Calculated properties

Within PET-OMAD-S (machine-learned potential), Au4B (R-3m) is found to have a G_VRH of 23.71 GPa, a Young's modulus (Voigt–Reuss–Hill average) of 67.57 GPa, a single-crystal elastic constant C11 of 176.1 GPa, a single-crystal elastic constant C12 of 144.4 GPa, a single-crystal elastic constant C13 of 120.2 GPa and a single-crystal elastic constant C33 of 235.0 GPa.

Within PET-OMat-S (machine-learned potential), rhombohedral Al1 Ga3 In1 N5 (No. 160) is found to have a G_VRH of 119.7 GPa, a Young's modulus (Voigt–Reuss–Hill average) of 299.5 GPa, a single-crystal elastic constant C11 of 395.6 GPa, a single-crystal elastic constant C12 of 131.3 GPa, a single-crystal elastic constant C13 of 74.01 GPa and a single-crystal elastic constant C33 of 457.4 GPa.

tetragonal Cl4 Cs2 I2 Te1 (No. 87) was studied in vdW-DF3-opt1, where its G_VRH equals 6.99 GPa, its Young's modulus (Voigt–Reuss–Hill average) equals 18.35 GPa, its single-crystal elastic constant C11 equals 25.13 GPa, its single-crystal elastic constant C12 equals 10.40 GPa and its single-crystal elastic constant C13 equals 14.34 GPa.

trigonal Ca1 Pb2 S3 (No. 164) (lattice parameters set to CaSn₂S₃ values) was studied in DFT (r2SCAN), where its G_VRH equals 36.92 GPa, its Young's modulus (Voigt–Reuss–Hill average) equals 94.53 GPa, its single-crystal elastic constant C11 equals 116.0 GPa, its single-crystal elastic constant C12 equals 39.74 GPa and its single-crystal elastic constant C13 equals 56.96 GPa.